Calculated properties

Calculations on interstitial Si (Siᵢ) in antifluorite Mg₂Si (defect formation energy minimized over growth conditions) with r2SCAN with HSE06 band edges (remark: further charges may be stable) yield a ΔE_f(q = +2) with the Fermi energy at the VBM of 1.70 eV, a ΔE_f(q = +1) with the Fermi energy at the VBM of 2.11 eV and a ΔE_f(q = 0) with the Fermi energy at the VBM of 2.67 eV.

Calculations on F replacing S (F_S) in orthorhombic La₂S₅Sn (space group Pbam) (Wyckoff position 2d (0, 0.5, 0.5), growth conditions most favorable for the defect) with r2SCAN with HSE06 band edges yield an E_form (E_F at midgap) of 0.17 eV.

Calculations on the (001) surface of Ba2IrPtIn4 (space group Amm2) (ending in half a plane of Ba over Ba, 2 In and Ir and, on the other side, ending in half a plane of Ba over 2 In and Pt) with r2SCAN yield an averaged surface energy E_surf of 0.70 J/m^2 and a mean direction-averaged surface stress (tensile positive) of 0.6 N/m.

With r2SCAN, we obtain for tetragonal Ba₃Gd₂O₇ (space group I4/mmm) a V/N of 17.8 Å3/atom.

Calculations on a (1 1 1)-oriented orthorhombic EuGe₂ surface (space group Cmmm) (outermost layer Ge, subsurface Eu) with r2SCAN yield a tensile surface stress τ averaged over in-plane directions of 1.6 N/m.

With r2SCAN, we obtain for Sn as a dilute alloying solute in orthorhombic Co₂Ga₈Mn (space group Cmmm) (remark: it replaces Ga; with a chemical potential of -0.08 eV for the replaced atom) a solution energy relative to the elemental solute of 0.21 eV.

With r2SCAN, we obtain for a (0 0 1)-oriented tetragonal B₂Co₂La surface (space group I4/mmm) (outermost layer half a layer of La, subsurface B) a tensile surface stress τ averaged over in-plane directions of 1.7 N/m.

With r2SCAN with HSE06 band edges, we obtain for F on O's site in Ba2InSbO6 (space group Fm-3m) (in the growth that favours it most) a ΔE_f(q = +1) with the Fermi energy at the VBM of -1.89 eV and a ΔE_f(q = 0) with the Fermi energy at the VBM of 0.72 eV.

Calculations on a (101̄1)-oriented rhombohedral Co₃Y surface (space group R3̄m) (outermost layer half a layer of Y, subsurface Co) with r2SCAN yield a surface energy σ of 1.60 J/m^2.

Calculations on S replacing Cl (S_Cl) in triclinic C₁₁H₁₆Cl₃N₅Pd (space group P1̄) (2i position, fractional coordinates 0.05, 0.89, 0.79) with r2SCAN+rVV10 with HSE06 band edges yield a N_unpaired (q = 0) of 1 and a N_unpaired (q = -1) of 0.00.

Calculations on Ba replacing K (Ba_K) in hexagonal H₆HfK₂ (space group P6̄2m) with r2SCAN with HSE06 band edges (remark: further charges may be stable) yield a (+1/0) defect level above the top of the valence band of 4.06 eV and a (+1/0) defect level below the bottom of the conduction band of 0.82 eV.

Calculations on Nb replacing Si (Nb_Si) in monoclinic AsMgPSi (space group Cc) with r2SCAN with HSE06 band edges yield a N_unpaired (q = +1) of 0.00, a N_unpaired (q = 0) of 1 and a N_unpaired (q = -1) of 2.

With r2SCAN, we obtain for a (0 0 1)-oriented monoclinic AgGeO₅Ta surface (space group C2/c) (outermost layer half a layer of AgGeO, subsurface O) an Ag surface-atom displacement along the outward normal, referenced to the slab center of 0.27 Å, a Ge surface-atom displacement along the outward normal, referenced to the slab center of -0.48 Å and an O surface-atom displacement along the outward normal, referenced to the slab center of 0.87 Å.

With r2SCAN, we obtain for a (1 0 0)-oriented orthorhombic As₃La₄O₄ surface (space group Amm2) (outermost layer LaO, subsurface As) a work function φ of 1.75 eV.

With HSE06, we obtain for the (11-1) surface of Mg3MnO2(BO3)2 (space group C2/m) (ending in O over O and O, from the bulk band edges) an ionisation energy of 7.42 eV.

With r2SCAN+rVV10, we obtain for a (0001)-oriented hexagonal ordered W₀.₇₅Mo₀.₂₅SeS surface (space group P6̄m2) (outermost layer Se, subsurface Mo, from the bulk band edges) an electron affinity χ of 4.32 eV.